Relaxed structures from a DFT study of these cases:
- a Ga dangling bond (backed by three N) with added F near the interface of Si3N4 on GaN(1-100)
- a Ga dangling bond (backed by three N) near the interface of Si3N4 on GaN(1-100)

They can include metastable forms and reference structures, such as a clean host or a free molecule. Learned potentials proposed many of the starting structures, and made any amorphous part.

A periodic cell (FGa80H17N150Si50), relaxed in r2SCAN:
298
Lattice="12.7344 0 0 0 10.3688 0 -0.7444 -0.0573 24.4299" pbc="T T T"
Ga 4.684 2.422 0.45
Ga 10.942 2.441 0.525
Ga 7.786 2.59 0.452
N 4.555 4.467 0.534
N 1.422 9.605 0.618
Ga 1.465 2.528 0.661
N 1.29 4.573 0.701
N 7.691 4.605 0.705
N 10.843 9.689 0.692
N 10.826 4.458 0.756
Ga 1.274 7.686 0.913
Ga 4.552 7.748 0.932
Ga 10.834 7.725 0.935
N 4.734 9.689 0.858
Ga 7.712 7.713 0.965
N 7.768 9.652 0.981
N 9.339 1.95 1.543
Ga 12.539 10.335 1.518
N 3.094 1.93 1.601
N 12.542 1.92 1.558
N 6.252 1.99 1.58
Ga 2.95 5.134 1.58
Ga 3.029 10.339 1.637
Ga 9.355 0.012 1.736
Ga 6.102 5.126 1.69
Ga 9.276 5.136 1.745
Ga 12.441 5.143 1.699
Ga 6.219 0.055 1.795
N 2.911 7.085 1.755
N 6.101 7.062 1.84
N 9.28 7.075 1.881
N 12.413 7.101 1.853
Ga 12.52 2.543 3.436
Ga 3.022 2.562 3.446
Ga 9.338 2.558 3.444
N 2.967 4.515 3.445
N 12.524 9.72 3.422
Ga 6.179 2.573 3.455
N 6.125 4.511 3.516
N 12.489 4.494 3.519
N 2.975 9.7 3.472
N 9.303 4.497 3.554
Ga 2.935 7.737 3.57
Ga 6.126 7.752 3.621
Ga 9.309 7.754 3.649
Ga 12.476 7.763 3.622
N 6.165 9.714 3.587
N 9.354 9.716 3.553
N 1.398 1.935 4.37
N 4.59 1.933 4.412
N 7.76 1.935 4.412
N 10.934 1.929 4.393
Ga 1.369 5.143 4.407
Ga 4.532 5.157 4.433
Ga 1.375 10.351 4.377
Ga 4.551 10.352 4.438
Ga 10.961 10.35 4.421
Ga 10.908 5.145 4.464
Ga 7.714 5.157 4.465
N 1.351 7.101 4.484
N 4.52 7.11 4.496
N 7.709 7.106 4.53
N 10.9 7.1 4.536
Ga 7.76 10.357 4.468
Ga 1.385 2.565 6.234
N 1.375 9.705 6.224
Ga 4.571 2.575 6.262
Ga 7.747 2.572 6.269
Ga 10.933 2.56 6.257
N 1.378 4.516 6.257
N 4.548 4.525 6.276
N 7.72 4.518 6.296
N 10.909 4.508 6.3
Ga 1.361 7.746 6.304
Ga 10.904 7.744 6.345
Ga 4.537 7.756 6.32
Ga 7.717 7.753 6.342
N 4.543 9.711 6.265
N 7.747 9.707 6.281
N 10.949 9.703 6.261
Ga 2.951 -0.016 7.169
Ga 6.145 -0.009 7.162
N -0.199 1.924 7.187
N 2.971 1.939 7.186
N 6.154 1.945 7.21
N 9.344 1.928 7.194
Ga -0.217 5.142 7.197
Ga 9.31 5.147 7.228
Ga 2.961 5.159 7.208
Ga 6.134 5.164 7.225
N 2.946 7.112 7.226
N 6.122 7.118 7.245
N 9.303 7.099 7.246
N 12.507 7.097 7.222
Ga -0.194 10.339 7.178
Ga 9.348 10.344 7.163
Ga -0.193 2.546 9.046
Ga 2.98 2.591 9.034
Ga 9.34 2.563 9.048
N -0.213 4.495 9.034
Ga -0.246 7.731 9.046
Ga 2.948 7.756 9.05
N -0.182 9.691 9.015
N 2.966 9.713 9
N 6.147 9.728 8.971
N 9.334 9.685 8.97
Ga 6.16 2.598 9.066
N 2.978 4.537 9.057
N 6.141 4.54 9.064
N 9.292 4.508 9.069
Ga 9.279 7.729 9.076
Ga 6.128 7.773 9.075
Ga 4.567 0.037 9.871
Ga 7.749 -0.012 9.867
N 10.886 7.055 9.939
Ga 10.921 10.308 9.87
N 1.414 1.917 9.998
N 10.947 1.892 9.969
N 4.551 1.995 10.008
N 7.759 1.95 9.996
Ga 1.371 5.138 9.97
Ga 10.911 5.103 9.956
Ga 4.572 5.179 10.019
Ga 7.706 5.161 10.047
N 1.345 7.097 9.952
N 4.53 7.131 9.983
N 7.689 7.111 10.036
Ga 1.41 10.331 9.962
N 10.938 9.609 11.644
N 7.754 9.688 11.63
N 4.615 9.782 11.642
Ga 1.455 2.542 11.844
Ga 10.966 2.48 11.829
N 10.912 4.42 11.767
N 1.387 4.485 11.8
Ga 1.285 7.725 11.765
Ga 10.821 7.652 11.763
Ga 4.485 7.824 11.785
N 1.457 9.687 11.827
Ga 7.796 2.6 11.861
Ga 4.564 2.676 11.873
N 4.602 4.621 11.885
N 7.658 4.55 11.908
Ga 7.649 7.763 11.897
Ga 6.227 0.05 12.548
Ga 9.354 10.148 12.611
Ga -0.211 10.279 12.56
N 6.171 1.972 12.65
N -0.324 7.033 12.673
N 2.853 7.107 12.706
Ga 3.15 -0.031 12.777
N 9.384 1.736 12.785
N -0.099 1.825 12.771
Ga -0.241 5.03 12.75
Ga 9.33 4.969 12.796
Ga 2.937 5.173 12.773
N 9.258 6.948 12.768
N 6 7.371 12.936
N 3.029 1.93 12.979
Ga 6.118 5.301 13.046
H 6.163 2.152 13.657
N 3.854 9.167 14.147
F 11.758 9.523 14.059
Si 2.68 7.985 14.238
N 8.947 9.193 14.185
Si -0.374 7.611 14.342
N 9.31 3.875 14.372
N -0.297 4.046 14.354
N 3.155 4.345 14.42
Si 5.462 8.556 14.363
N 6.37 9.979 14.377
Si 9.588 2.184 14.509
Si -0.101 2.385 14.481
Si 9.251 7.541 14.465
N 1.101 8.503 14.636
Si 2.91 2.659 14.652
N 6.006 4.99 14.988
N 11.175 1.751 15.114
N 10.812 7.452 15.054
Si 7.883 10.041 15.182
N 1.403 2.143 15.402
N 0.247 6.35 15.38
H 11.183 0.825 15.53
Si 4.466 4.418 15.526
N 8.398 6.298 15.488
N 8.589 1.226 15.625
N 2.88 7.116 15.681
N 4.272 2.646 15.804
Si -0.349 4.869 15.835
N 5.576 7.572 15.758
Si 9.176 4.676 15.857
H 10.866 6.919 15.905
Si 6.75 6.293 16.037
Si 1.277 7.447 16.079
H 7.324 3.511 16.457
N 10.78 4.857 16.511
N 7.709 9.037 16.54
Si 4.191 7.108 16.691
H 6.736 8.782 16.682
N 2.242 0.109 16.896
N 8.25 3.554 16.884
N 4.265 5.364 16.991
Si 1.626 1.75 17.145
H 1.596 4.898 17.115
N 0.649 4.543 17.226
Si 8.653 1.879 17.297
Si 4.429 2.234 17.47
N 0.806 8.014 17.566
H 9.919 9.765 17.588
Si 1.049 9.713 17.845
N 6.61 6.249 17.901
Si 8.545 9.457 17.946
N 12.056 9.951 17.933
N 4.792 0.594 18.027
N 2.855 2.519 18.141
Si 10.864 5.341 18.125
N 3.845 8.093 18.078
Si 3.438 9.838 18.101
N 5.627 3.283 18.236
N 7.746 0.657 18.303
N 0.24 2.014 18.258
N 10.105 2.116 18.272
Si 5.371 5.083 18.255
N 10.91 7.03 18.317
Si 12.086 8.209 18.456
Si 11.508 1.05 18.698
Si 0.377 3.717 18.71
H 2.324 6.2 18.859
Si 6.218 0.268 19.028
N 9.333 5.128 18.975
N 8.464 8.071 18.964
N 11.581 4.221 19.238
N 2.094 9.847 19.237
Si 6.862 7.503 19.277
Si 9.966 3.518 19.408
Si 9.542 6.836 19.393
Si 3.417 6.995 19.412
N 6.044 8.999 19.409
N 4.753 5.842 19.709
Si 5.803 2.767 19.905
Si 2.763 2.885 19.861
N 1.574 4.172 19.912
H 7.515 4.351 19.891
N -0.146 8.364 20.07
H 5.326 8.924 20.126
N 11.047 0.453 20.354
N 6.025 1.171 20.508
N 4.319 3.259 20.505
Si 1.483 8.926 20.514
N 6.964 3.838 20.585
N 2.824 7.832 20.814
N 9.454 2.829 20.93
H 12.075 3.348 20.948
N 2.111 1.814 21.003
N 9.972 6.879 21.015
N 6.881 7.212 21.003
Si 4.775 4.793 21.116
H 10.689 6.177 21.221
Si 11.871 9.5 21.161
H 7.036 6.256 21.289
H 2.763 1.133 21.369
N -0.636 2.53 21.547
Si 1.744 4.98 21.464
Si 10.622 1.703 21.551
N 0.692 9.778 21.804
Si 8.029 3.233 21.877
N 3.345 5.202 21.883
Si 0.954 2.32 22.153
Si 5.889 1.008 22.296
N 1.154 6.391 22.356
Si 9.782 7.824 22.39
Si 6.933 8.261 22.44
H 11.557 3.897 22.472
Si 2.616 7.452 22.505
N 10.978 9.055 22.531
N 8.51 9.029 22.642
N 1.207 3.918 22.662
N 5.576 4.841 22.691
N 5.736 9.582 22.667
N 7.121 2.101 22.906
N 8.444 4.603 22.859
N 11.445 4.842 22.863
N 2.683 9.182 23.11
N 10.141 1.319 23.193
N 4.43 1.255 23.303
Si 0.323 5.196 23.428
Si 4.068 5.288 23.434
Si 9.832 10.019 23.384
Si 1.208 10.076 23.382
Si 6.988 5.33 23.527
Si 4.182 9.921 23.531
N 1.014 1.386 23.564
Si 9.948 5.156 23.583
N 9.89 6.819 23.738
N 3.739 6.921 23.682
N 6.89 7.028 23.651
H 0.012 6.804 24.093
H 6.968 9.854 24.425

A periodic cell (FGa80H17N150Si50, charge +2), relaxed in r2SCAN:
298
Lattice="12.7344 0 0 0 10.3688 0 -0.7444 -0.0573 24.4299" pbc="T T T"
Ga 4.688 2.417 0.468
Ga 10.942 2.446 0.544
Ga 7.788 2.588 0.466
N 4.552 4.462 0.541
N 1.42 9.604 0.607
Ga 1.464 2.522 0.682
N 1.294 4.567 0.686
N 7.691 4.603 0.706
N 10.843 9.69 0.691
N 10.83 4.46 0.75
Ga 1.271 7.688 0.921
Ga 4.56 7.743 0.927
Ga 10.829 7.728 0.942
N 4.739 9.685 0.853
Ga 7.713 7.714 0.974
N 7.771 9.651 0.981
N 9.341 1.949 1.545
Ga 12.535 10.333 1.528
N 3.096 1.924 1.604
N 12.544 1.917 1.56
N 6.255 1.985 1.582
Ga 2.948 5.129 1.59
Ga 3.036 10.334 1.647
Ga 9.355 0.011 1.744
Ga 6.106 5.121 1.702
Ga 12.442 5.138 1.704
N 2.912 7.082 1.738
Ga 6.224 0.049 1.802
Ga 9.277 5.134 1.753
N 6.101 7.057 1.836
N 12.415 7.098 1.845
N 9.28 7.072 1.881
Ga 12.521 2.538 3.446
N 2.966 4.509 3.444
N 12.526 9.714 3.419
Ga 3.023 2.556 3.455
Ga 6.181 2.566 3.464
Ga 9.338 2.553 3.453
N 6.126 4.504 3.518
N 12.491 4.489 3.515
N 2.977 9.692 3.471
N 9.305 4.492 3.554
Ga 2.937 7.73 3.568
Ga 6.126 7.746 3.624
Ga 12.477 7.757 3.623
N 6.166 9.707 3.587
N 9.355 9.71 3.554
Ga 9.309 7.749 3.654
N 1.4 1.928 4.37
N 4.591 1.925 4.413
N 7.76 1.928 4.413
N 10.936 1.923 4.394
Ga 1.369 5.138 4.41
Ga 4.532 5.15 4.436
Ga 1.376 10.344 4.38
Ga 4.553 10.344 4.443
Ga 10.962 10.344 4.423
Ga 10.909 5.14 4.466
Ga 7.715 5.15 4.469
N 1.352 7.095 4.478
N 4.519 7.102 4.492
N 7.709 7.099 4.527
N 10.902 7.094 4.532
Ga 7.761 10.349 4.472
Ga 1.386 2.558 6.236
N 1.376 9.698 6.223
Ga 4.572 2.567 6.264
Ga 7.747 2.564 6.271
Ga 10.934 2.553 6.259
N 1.378 4.509 6.257
N 4.548 4.517 6.275
N 7.72 4.509 6.296
N 10.911 4.501 6.299
Ga 1.362 7.739 6.301
Ga 4.536 7.748 6.317
Ga 7.717 7.745 6.341
Ga 10.905 7.737 6.343
N 4.545 9.703 6.267
N 7.748 9.698 6.283
N 10.951 9.695 6.261
N -0.198 1.917 7.187
N 2.972 1.931 7.187
N 6.155 1.935 7.211
N 9.344 1.92 7.195
Ga -0.217 5.136 7.194
Ga 9.311 5.139 7.224
Ga 2.961 5.152 7.206
Ga 6.134 5.155 7.222
N 2.946 7.104 7.223
N 6.122 7.109 7.243
N 9.304 7.091 7.242
N 12.509 7.091 7.22
Ga -0.193 10.333 7.176
Ga 2.952 10.345 7.166
Ga 9.349 10.337 7.159
Ga 6.147 10.351 7.162
Ga -0.191 2.543 9.041
Ga 2.981 2.585 9.031
Ga 9.34 2.556 9.044
N -0.213 4.491 9.034
Ga -0.244 7.728 9.039
Ga 2.946 7.75 9.043
N -0.18 9.686 9.018
N 2.968 9.706 8.999
N 6.15 9.72 8.978
N 9.336 9.677 8.971
Ga 6.159 2.588 9.062
N 2.977 4.531 9.057
N 6.14 4.53 9.063
N 9.292 4.501 9.069
Ga 9.281 7.723 9.066
Ga 6.125 7.764 9.067
Ga 4.566 0.03 9.864
Ga 7.755 -0.021 9.861
Ga 10.91 5.099 9.946
N 10.885 7.052 9.938
Ga 10.923 10.307 9.86
N 1.414 1.915 9.999
N 7.759 1.94 10
N 10.948 1.889 9.969
N 4.552 1.987 10.01
Ga 1.371 5.135 9.963
Ga 7.705 5.149 10.035
Ga 4.571 5.171 10.012
N 1.343 7.094 9.955
N 4.529 7.122 9.981
N 7.689 7.1 10.033
Ga 1.414 10.329 9.953
N 10.938 9.613 11.646
N 7.763 9.675 11.638
N 4.614 9.772 11.642
Ga 10.823 7.656 11.748
Ga 1.457 2.549 11.835
Ga 10.97 2.485 11.818
N 10.912 4.424 11.767
N 1.386 4.493 11.801
Ga 1.285 7.728 11.758
Ga 4.479 7.814 11.771
N 1.461 9.688 11.828
Ga 7.79 2.594 11.852
Ga 4.563 2.67 11.865
N 7.654 4.544 11.907
N 4.6 4.617 11.887
Ga 7.64 7.746 11.874
Ga 6.223 0.048 12.52
Ga -0.204 10.298 12.536
Ga 9.36 10.158 12.597
N 6.169 1.962 12.655
Ga -0.241 5.042 12.74
N -0.335 7.05 12.684
N 2.85 7.113 12.714
N 9.386 1.736 12.791
N -0.1 1.838 12.771
Ga 9.327 4.953 12.78
Ga 2.937 5.174 12.77
N 9.258 6.941 12.775
Ga 3.15 10.336 12.772
N 5.998 7.358 12.935
N 3.029 1.927 12.977
Ga 6.114 5.28 13.037
H 6.16 2.149 13.66
F 11.772 9.53 14.05
Si 2.683 7.992 14.241
N 3.873 9.166 14.159
N 8.927 9.178 14.197
Si -0.378 7.673 14.329
Si 5.468 8.508 14.339
N 6.413 9.924 14.343
N 9.301 3.878 14.375
N -0.293 4.066 14.352
N 3.153 4.345 14.422
Si 9.598 2.191 14.504
Si -0.098 2.402 14.474
Si 9.227 7.494 14.455
Si 2.913 2.657 14.64
N 1.111 8.524 14.651
N 6.006 4.979 14.992
N 11.18 1.769 15.121
N 10.793 7.525 15.068
Si 7.879 10.053 15.211
N 1.403 2.148 15.396
N 0.188 6.397 15.388
H 11.196 0.847 15.544
Si 4.464 4.411 15.524
N 8.386 6.3 15.502
N 8.605 1.22 15.637
N 2.863 7.101 15.682
N 4.279 2.639 15.795
Si -0.375 4.893 15.822
N 5.575 7.563 15.763
Si 9.173 4.676 15.858
Si 6.731 6.27 16.041
H 10.841 7.242 16.039
Si 1.266 7.46 16.081
H 7.313 3.501 16.462
N 10.766 4.858 16.511
N 7.691 9.063 16.566
Si 4.18 7.099 16.689
H 6.735 8.731 16.669
N 2.242 0.109 16.897
N 8.242 3.545 16.884
N 4.262 5.358 16.995
Si 1.627 1.752 17.124
H 1.59 4.903 17.084
N 0.637 4.568 17.207
Si 8.657 1.876 17.313
Si 4.433 2.231 17.458
N 0.807 8.017 17.577
H 9.916 9.763 17.601
Si 1.051 9.716 17.848
N 6.604 6.243 17.91
N 12.058 9.953 17.946
N 4.796 0.594 18.021
Si 8.541 9.461 17.969
N 2.855 2.523 18.122
Si 10.86 5.349 18.118
N 3.846 8.092 18.075
Si 3.443 9.839 18.096
N 0.242 2.024 18.247
N 5.629 3.282 18.236
N 7.748 0.665 18.316
N 10.106 2.118 18.282
Si 5.363 5.083 18.264
N 10.904 7.042 18.309
Si 12.091 8.211 18.472
Si 11.518 1.06 18.695
Si 0.371 3.731 18.68
H 2.323 6.208 18.864
Si 6.21 0.266 19.031
N 9.329 5.131 18.97
N 8.456 8.069 18.968
N 11.581 4.23 19.233
N 2.102 9.85 19.239
Si 6.854 7.497 19.279
Si 9.967 3.528 19.414
Si 9.538 6.84 19.398
Si 3.423 7.003 19.413
N 6.033 8.995 19.407
N 4.745 5.842 19.726
Si 2.765 2.895 19.829
Si 5.813 2.759 19.901
N 1.575 4.182 19.883
H 7.501 4.366 19.902
N -0.142 8.362 20.087
H 5.351 8.931 20.161
N 11.067 0.475 20.364
N 6.027 1.168 20.509
N 4.318 3.256 20.48
Si 1.489 8.935 20.518
N 6.955 3.842 20.591
N 2.825 7.825 20.82
N 9.459 2.842 20.937
H -0.624 3.316 20.895
N 2.145 1.827 21.005
N 9.976 6.884 21.014
N 6.882 7.216 21.006
Si 4.786 4.778 21.123
H 10.686 6.177 21.228
Si 11.877 9.503 21.174
H 7.009 6.259 21.299
H 2.841 1.21 21.406
Si 1.727 4.99 21.43
N -0.609 2.507 21.51
Si 10.611 1.712 21.565
N 0.7 9.798 21.805
Si 8.025 3.237 21.886
N 3.325 5.091 21.907
Si 0.97 2.302 22.148
Si 5.894 1.01 22.303
H 11.539 3.949 22.422
N 1.197 6.389 22.367
Si 9.776 7.828 22.39
Si 6.936 8.269 22.444
Si 2.623 7.5 22.52
N 10.979 9.056 22.531
N 1.129 3.931 22.605
N 8.511 9.039 22.634
N 5.572 4.85 22.695
N 5.737 9.586 22.665
N 11.43 4.872 22.839
N 7.123 2.104 22.907
N 8.439 4.611 22.855
N 2.688 9.198 23.107
N 10.152 1.325 23.197
N 4.428 1.264 23.296
Si 0.302 5.22 23.444
Si 9.834 10.023 23.392
Si 1.21 10.087 23.393
Si 4.062 5.27 23.451
Si 6.988 5.33 23.537
Si 4.192 9.932 23.538
N 1.034 1.4 23.567
Si 9.936 5.162 23.587
N 6.891 7.031 23.65
N 9.878 6.827 23.739
N 3.739 6.912 23.661
H -0.022 6.772 24.098
H 6.973 9.857 24.427

A periodic cell (FGa80H17N150Si50), relaxed in r2SCAN:
298
Lattice="12.7344 0 0 0 10.3688 0 -0.7444 -0.0573 24.4299" pbc="T T T"
H 7.716 9.91 -0.001
Ga 4.687 2.42 0.453
Ga 10.945 2.439 0.529
Ga 7.789 2.588 0.455
N 4.559 4.465 0.536
N 1.426 9.603 0.621
Ga 1.468 2.526 0.665
N 1.293 4.571 0.704
N 7.694 4.603 0.707
N 10.846 9.686 0.696
N 10.829 4.456 0.758
Ga 1.278 7.684 0.916
Ga 4.556 7.747 0.936
Ga 10.838 7.723 0.937
N 4.739 9.687 0.861
Ga 7.716 7.711 0.968
N 7.772 9.65 0.984
N 9.343 1.947 1.546
Ga 12.542 10.332 1.522
N 3.098 1.927 1.604
N 12.545 1.917 1.561
N 6.256 1.988 1.583
Ga 2.953 5.131 1.582
Ga 3.033 10.336 1.641
Ga 9.359 0.01 1.74
Ga 6.105 5.123 1.692
Ga 9.279 5.133 1.747
Ga 12.444 5.14 1.702
Ga 6.224 0.053 1.799
N 2.915 7.082 1.758
N 6.105 7.06 1.842
N 9.284 7.072 1.883
N 12.416 7.098 1.855
Ga 12.524 2.539 3.439
Ga 3.026 2.558 3.449
Ga 9.342 2.554 3.447
N 2.972 4.511 3.447
N 12.529 9.717 3.425
Ga 6.185 2.569 3.458
N 6.13 4.507 3.517
N 12.493 4.49 3.521
N 2.98 9.696 3.476
N 9.308 4.493 3.555
Ga 2.94 7.733 3.572
Ga 6.131 7.749 3.623
Ga 12.48 7.759 3.625
N 6.171 9.711 3.591
N 9.359 9.712 3.556
Ga 9.314 7.75 3.651
N 1.403 1.93 4.372
N 4.595 1.929 4.415
N 7.765 1.931 4.415
N 10.939 1.925 4.396
Ga 1.374 5.139 4.408
Ga 4.537 5.153 4.435
Ga 1.38 10.347 4.381
Ga 4.556 10.348 4.443
Ga 10.966 10.345 4.425
Ga 10.912 5.141 4.466
Ga 7.719 5.152 4.467
N 1.355 7.096 4.485
N 4.525 7.106 4.498
N 7.714 7.102 4.532
N 10.904 7.096 4.537
Ga 7.766 10.352 4.473
Ga 1.391 2.559 6.237
N 1.38 9.7 6.228
Ga 4.577 2.57 6.264
Ga 7.754 2.566 6.272
Ga 10.938 2.553 6.261
N 1.384 4.51 6.258
N 4.555 4.52 6.276
N 7.726 4.512 6.296
N 10.915 4.502 6.301
Ga 1.367 7.741 6.306
Ga 7.723 7.748 6.344
Ga 10.909 7.738 6.347
Ga 4.543 7.751 6.32
N 4.55 9.707 6.27
N 7.756 9.702 6.286
N 10.956 9.696 6.264
Ga 6.154 -0.015 7.167
N -0.193 1.917 7.189
N 2.977 1.933 7.188
N 6.161 1.94 7.212
N 9.35 1.922 7.198
Ga -0.211 5.135 7.197
Ga 9.316 5.14 7.229
Ga 2.968 5.153 7.207
Ga 6.14 5.159 7.226
N -0.221 7.09 7.221
N 2.953 7.106 7.224
N 6.128 7.112 7.246
N 9.309 7.093 7.247
Ga -0.189 10.332 7.184
Ga 2.957 10.347 7.172
Ga 9.356 10.337 7.171
Ga -0.187 2.536 9.05
Ga 2.987 2.584 9.036
N -0.206 4.485 9.034
Ga -0.239 7.724 9.044
Ga 2.957 7.752 9.047
N -0.175 9.681 9.021
N 2.972 9.708 9.004
N 6.159 9.723 8.977
N 9.347 9.678 8.98
Ga 6.168 2.592 9.069
Ga 9.348 2.553 9.052
N 2.986 4.531 9.055
N 6.148 4.534 9.063
N 9.297 4.499 9.068
Ga 9.286 7.722 9.078
Ga 6.136 7.768 9.075
Ga 4.576 0.033 9.87
Ga 7.762 -0.018 9.877
N 10.894 7.046 9.938
N 1.354 7.09 9.946
Ga 10.934 10.293 9.891
N 1.421 1.908 9.998
N 7.767 1.944 10.001
N 10.954 1.877 9.973
N 4.559 1.991 10.01
Ga 1.38 5.13 9.964
Ga 10.915 5.093 9.952
Ga 4.58 5.174 10.018
Ga 7.712 5.154 10.047
N 4.537 7.126 9.982
N 7.695 7.105 10.037
Ga 1.414 10.323 9.97
N 7.774 9.686 11.642
N 4.626 9.778 11.641
N 10.959 9.589 11.671
Ga 1.464 2.531 11.843
Ga 10.973 2.464 11.834
N 10.911 4.403 11.759
N 1.401 4.473 11.79
Ga 10.83 7.639 11.761
Ga 1.298 7.721 11.754
Ga 4.494 7.82 11.782
N 1.461 9.683 11.835
Ga 7.806 2.593 11.866
Ga 4.572 2.673 11.874
N 7.662 4.544 11.906
N 4.611 4.618 11.884
Ga 7.654 7.763 11.896
Ga 6.239 0.047 12.547
N -0.307 6.99 12.645
Ga 9.378 10.136 12.641
Ga -0.198 10.272 12.612
N 6.179 1.969 12.652
Ga -0.234 4.99 12.725
N 2.86 7.101 12.702
Ga 3.158 -0.03 12.77
N 9.395 1.729 12.798
N -0.092 1.833 12.772
Ga 9.335 4.961 12.79
Ga 2.945 5.168 12.768
N 9.264 6.94 12.757
N 6.005 7.37 12.936
N 3.037 1.929 12.98
Ga 6.125 5.299 13.047
H 6.169 2.144 13.659
N 3.847 9.169 14.142
Si 2.674 7.986 14.225
N 8.939 9.176 14.206
F 11.752 9.766 14.159
Si -0.33 7.484 14.318
N 9.3 3.884 14.371
N -0.294 4.053 14.351
N 3.162 4.347 14.418
Si 9.259 7.526 14.448
Si 5.458 8.559 14.361
N 6.365 9.982 14.378
Si 9.589 2.196 14.52
Si -0.103 2.392 14.481
N 1.07 8.475 14.601
Si 2.913 2.662 14.654
N 6.014 4.996 14.992
N 10.843 7.416 14.98
N 11.17 1.809 15.157
Si 7.874 10.038 15.19
N 1.405 2.148 15.403
N 0.283 6.315 15.41
H 11.184 0.861 15.517
Si 4.473 4.423 15.526
N 8.409 6.311 15.495
N 8.587 1.225 15.628
N 2.876 7.148 15.685
N 4.274 2.651 15.807
Si -0.353 4.847 15.847
N 5.571 7.574 15.754
Si 9.18 4.683 15.858
H 10.894 7.099 15.937
Si 6.755 6.305 16.039
Si 1.276 7.461 16.085
H 7.33 3.512 16.451
N 10.781 4.852 16.517
N 7.681 9.046 16.554
Si 4.19 7.116 16.691
H 6.703 8.816 16.703
N 2.234 0.11 16.897
N 8.253 3.557 16.883
N 4.261 5.371 16.988
Si 1.623 1.755 17.145
H 1.59 4.887 17.121
N 0.648 4.522 17.235
Si 8.655 1.882 17.299
Si 4.429 2.237 17.472
N 0.8 8.024 17.567
H 9.908 9.763 17.569
N 6.61 6.255 17.901
Si 8.537 9.463 17.949
Si 1.041 9.723 17.852
N 12.048 9.951 17.944
N 4.79 0.596 18.028
N 2.854 2.519 18.143
Si 10.865 5.34 18.128
N 3.845 8.097 18.081
Si 3.434 9.841 18.102
N 5.625 3.288 18.237
N 7.746 0.665 18.311
N 0.239 2.009 18.269
N 10.103 2.118 18.281
Si 5.37 5.089 18.253
N 10.908 7.034 18.309
Si 12.084 8.213 18.465
Si 11.504 1.051 18.705
Si 0.375 3.71 18.723
H 2.323 6.204 18.862
Si 6.216 0.272 19.031
N 9.333 5.131 18.978
N 8.465 8.075 18.967
N 11.581 4.223 19.247
N 2.091 9.849 19.24
Si 6.863 7.506 19.278
Si 9.966 3.52 19.414
Si 9.541 6.839 19.393
Si 3.417 6.999 19.414
N 6.045 9.002 19.413
N 4.753 5.845 19.709
Si 5.803 2.771 19.906
Si 2.764 2.885 19.864
N 1.575 4.171 19.918
H 7.516 4.353 19.893
N -0.145 8.361 20.077
H 5.329 8.928 20.132
N 11.045 0.452 20.362
N 6.022 1.174 20.511
N 4.32 3.263 20.507
Si 1.484 8.927 20.518
N 6.966 3.84 20.587
N 2.825 7.833 20.817
N 9.457 2.83 20.937
N 2.115 1.813 21.007
H 12.075 3.351 20.958
N 9.978 6.882 21.014
N 6.883 7.213 21.005
Si 4.777 4.797 21.117
H 10.692 6.177 21.22
Si 11.873 9.5 21.167
H 7.04 6.257 21.289
H 2.768 1.134 21.374
Si 1.746 4.979 21.468
Si 10.623 1.704 21.557
N -0.633 2.529 21.55
N 0.694 9.779 21.808
Si 8.03 3.233 21.88
N 3.348 5.207 21.884
Si 0.957 2.318 22.156
Si 5.89 1.008 22.298
N 1.156 6.391 22.36
Si 9.785 7.823 22.392
Si 6.936 8.261 22.442
H 11.56 3.894 22.478
Si 2.619 7.45 22.507
N 10.982 9.053 22.538
N 8.513 9.029 22.644
N 1.211 3.917 22.666
N 5.579 4.842 22.692
N 5.739 9.582 22.669
N 7.122 2.101 22.909
N 8.447 4.603 22.861
N 11.448 4.84 22.866
N 2.686 9.181 23.113
N 10.144 1.318 23.199
N 4.432 1.254 23.307
Si 0.326 5.195 23.432
Si 4.071 5.287 23.437
Si 9.834 10.017 23.388
Si 1.211 10.075 23.386
Si 6.99 5.33 23.529
Si 4.184 9.92 23.534
N 1.018 1.384 23.567
Si 9.95 5.154 23.586
N 9.893 6.818 23.74
N 3.743 6.921 23.685
N 6.893 7.028 23.653
H 0.015 6.8 24.098
